First-principles data

| Compound | Symmetry | Case | Functional | Remark | E_f [eV] |
|---|---|---|---|---|---|
| Ba2Sr8Mg | P4/mmm | neutral missing barium atom, vs. pure elements, 33 atoms/cell | PBEsol | - | 1.06 |
| Co13Ni3 | Amm2 | neutral Ni vacancy (next to 9 Co and 3 Ni), 32-atom cell, Ni-rich | PBEsol | - | 2.09 |
| Ti10NiSnSb4 | C2 | neutral titanium on the antimony site, vs. pure elements, 32 atoms/cell | PBEsol | - | 2.20 |
| Ru2NiCu | P4/mmm | neutral ruthenium on the copper site, vs. pure elements, 36 atoms/cell | r2SCAN | - | -0.22 |
| Mg2Cu | Fddd | neutral copper on the magnesium site (site 2 of 2), 36-atom supercell, Cu-rich conditions | r2SCAN | - | 0.34 |
| ScCuZnAl | F-43m | neutral scandium on the zinc site, vs. pure elements, 32 atoms/cell | LDA | doubtful: it includes the strain energy of another functional's geometry | 1.11 |
| Ta2W3Mo2 | C2/m | neutral missing tungsten atom (next to 2 Mo, 4 Ta and 2 W), vs. pure elements, 28 atoms/cell | PET-OMat-S (machine-learned potential) | - | 3.56 |
| ordered Ba0.5Ca0.5HfO3 | Imm2 | neutral missing oxygen atom (site 3 of 3), vs. pure elements, 30 atoms/cell | PBEsol | - | 6.61 |
| CaMg2PAs | P3m1 | neutral missing magnesium atom (next to 1 As and 3 P), vs. pure elements, 30 atoms/cell | PBEsol | - | 3.41 |
| Zr4AlAs | P4/mcc | neutral missing zirconium atom, vs. pure elements, 24 atoms/cell | LDA | doubtful: it includes the strain energy of another functional's geometry | 3.86 |
| LaBiTe | Pnma | neutral bismuth on the tellurium site, vs. pure elements, 24 atoms/cell | r2SCAN | - | 1.84 |
| Ba2Au3Zn4Sn | P-4m2 | neutral C interstitial, 30-atom cell, from the pure elements | r2SCAN+SOC | doubtful: it includes the strain energy of another functional's geometry | 2.54 |
| Ba2ZnO2Cl2 | C2/m | neutral missing zinc atom, vs. pure elements, 28 atoms/cell | r2SCAN+rVV10 | - | 5.37 |
| TiNbCSn | P-3m1 | neutral titanium on the niobium site, vs. pure elements, 32 atoms/cell | OFR2 | doubtful: it includes the strain energy of another functional's geometry | -0.68 |
| Ag9Al2Sn | P4/mmm | neutral carbon in an interstitial position, vs. pure elements, 24 atoms/cell | PBEsol | - | 2.97 |
| NaAuGe | Imm2 | neutral Ge vacancy, 24-atom cell, from the pure elements | PBEsol | - | 1.48 |
| Ta2NbV2N5 | P3m1 | neutral niobium on the tantalum site (site 2 of 2), vs. pure elements, 40 atoms/cell | LDA | doubtful: it includes the strain energy of another functional's geometry | 0.09 |
| RbMgCl3 | Pm-3m | neutral Cl vacancy, 40-atom cell, from the pure elements | r2SCAN | - | 4.82 |
| CsUZrTe5 | Pmma | neutral Cs vacancy, 32-atom cell, from the pure elements | r2SCAN | doubtful | 3.29 |
| BaMnRhP2 | I-4m2 | neutral phosphorus on the manganese site, vs. pure elements, 25 atoms/cell | LDA | doubtful: it includes the strain energy of another functional's geometry | 1.89 |
| Hf3Zr3In | P63/m | neutral boron in an interstitial position, vs. pure elements, 28 atoms/cell | r2SCAN | - | -1.00 |
| Sc2Ta3C4 | C2/m | neutral missing scandium atom, vs. pure elements, 27 atoms/cell | PET-MAD-S 1.6 (machine-learned potential) | - | 5.28 |
| Hf5In3 | Cmmm | neutral boron in an interstitial position, 32-atom supercell, Hf-rich conditions | r2SCAN+D3(BJ) | - | -0.62 |
| HfZr5NbN7 | R3m | neutral missing zirconium atom (site 2 of 5), vs. pure elements, 42 atoms/cell | PET-OMat-S (machine-learned potential) | - | 2.57 |
| CrPd14Ga | P4/mmm | neutral Pd vacancy (site 3 of 5), 32-atom cell, from the pure elements | PBEsol | - | 1.68 |
| K2CaSn2S4 | C2/m | neutral interstitial calcium, vs. pure elements, 27 atoms/cell | r2SCAN | - | -1.44 |
| UNi5 | F-43m | neutral U-on-Ni antisite (6-fold site), 24-atom cell, Ni-rich | PBEsol | - | 3.35 |
| MgCu6O8 | Fm-3m | neutral Cu vacancy, 30-atom cell, from the pure elements | LDA | doubtful: it includes the strain energy of another functional's geometry | 3.04 |
| stannite Cu2MnGeSe4 | - | neutral selenium on the germanium site, vs. pure elements, 32 atoms/cell | PBEsol | - | 1.70 |
| Zn7S2Te5 | R3m | neutral tellurium on the zinc site (site 7 of 7), vs. pure elements, 42 atoms/cell | BEEF-vdW | doubtful: it includes the strain energy of another functional's geometry | 2.27 |
| La2Au3ZnGa4 | P-4m2 | neutral lanthanum on the gold site (4-fold site), vs. pure elements, 30 atoms/cell | PET-OMAD-S (machine-learned potential) | - | 1.23 |
| Ir7Pt | Fm-3m | neutral Pt-on-Ir antisite (next to 10 Ir and 2 Pt), 32-atom cell, Pt-rich | PBEsol | - | 0.11 |